Task: estimate the r²SCAN result for a Zn atom (bonded to 4 O; 3.68 Å from the defect) at interstitial H (charge -1; as a hydroxyl; nearest metals In at 2.4 Å, Zn at 2.5 Å, Zn at 2.6 Å, Zn at 2.8 Å and Zn at 2.9 Å) in In-Zn-O in the amorphous phase (In:Zn at. ratio 1:3) (remark: such values missed their lab check; a learned potential made the glass; it may ionize in a larger cell; metals trap two of the electrons, and in HSE06 such forms are almost never as stable as charge +1; includes a lasting rearrangement of the glass).
Answer: nuclear quadrupole coupling constant C_Q of ⁶⁷Zn 15.4 MHz and electric field gradient asymmetry parameter 0.71

Task: estimate the LAK on r2SCAN geometries result for a Zn atom (bonded to 3 O at 1.89 Å) in low-density amorphous structure of InGaZnO4 at 5.24 grams per cubic centimetre (defect-free quenched configuration #4) (remark: such values missed their lab check; a learned potential made the glass).
Answer: nuclear quadrupole coupling constant C_Q of ⁶⁷Zn 56.8 MHz

Task: estimate the r²SCAN result for a Zn atom (bonded to 4 O at 1.87 to 2.15 Å) in amorphous 1:2:1 indium-gallium-zinc oxide (defect-free quenched configuration #4) (remark: such values missed their lab check; a learned potential made the glass).
Answer: nuclear quadrupole coupling constant C_Q of ⁶⁷Zn -37.6 MHz and electric field gradient asymmetry parameter 0.54

Task: estimate the HSE06 on r2SCAN geometries result for a Zn atom (bonded to 3 O at 1.88 to 1.92 Å) in amorphous 1:3:2 indium-gallium-zinc oxide (defect-free quenched configuration #3) (remark: such values missed their lab check; a learned potential made the glass).
Answer: nuclear quadrupole coupling constant C_Q of ⁶⁷Zn 52.5 MHz

Task: estimate the LAK on r2SCAN geometries result for a Zn atom (bonded to 4 O; to 5 O without the defect; 3.91 Å from the defect) at interstitial H (charge +1; as a hydroxyl; nearest metals Zn at 2.5 Å, Zn at 2.6 Å, In at 2.7 Å, In at 3.0 Å and Zn at 3.3 Å) in amorphous 5:1:6 indium-gallium-zinc oxide (remark: such values missed their lab check; a learned potential made the glass).
Answer: nuclear quadrupole coupling constant C_Q of ⁶⁷Zn 23.5 MHz

Q: What does r2SCAN with semicore states give for a Zn atom (bonded to 4 O at 1.95 to 2.09 Å) in amorphous 1:1:4 indium-gallium-zinc oxide (defect-free quenched configuration #4) (remark: such values missed their lab check; a learned potential made the glass)?
A: The nuclear quadrupole coupling constant C_Q of ⁶⁷Zn is -19.0 MHz.

Task: estimate the r²SCAN result for a Zn atom (bonded to 4 O; 2.59 Å from the defect) at an O vacancy holding two H (charge +2; as one H on metal and a hydroxyl; the missing O was bonded to 2 In and 2 Zn; nearest metals In at 2.0 Å, Zn at 2.5 Å, In at 2.8 Å, Zn at 3.1 Å and Zn at 3.5 Å) in amorphous In-Ga-Zn oxide (In:Ga:Zn = 1:1:2) (remark: such values missed their lab check; a learned potential made the glass).
Answer: nuclear quadrupole coupling constant C_Q of ⁶⁷Zn -19.0 MHz and electric field gradient asymmetry parameter 0.48

Task: estimate the LAK on r2SCAN geometries result for a Zn atom (bonded to 3 O and 1 H; to 4 O without the defect; 1.79 Å from the defect) at an O vacancy holding two H (charge +2; as one H on metal and a hydroxyl; the missing O was bonded to 2 Ga and 1 Zn; nearest metals Ga at 1.4 Å, Zn at 1.9 Å, Ga at 2.3 Å, Zn at 3.6 Å and Zn at 3.6 Å) in Ga-Zn-O in the amorphous phase (Ga:Zn at. ratio 1:5) (remark: such values missed their lab check; a learned potential made the glass; includes a lasting rearrangement of the glass).
Answer: nuclear quadrupole coupling constant C_Q of ⁶⁷Zn -27.2 MHz